Calculations on CaPbS2 in I4_1/amd with hybrid DFT (HSE06) yield a calculated E_gap of 1.99 eV.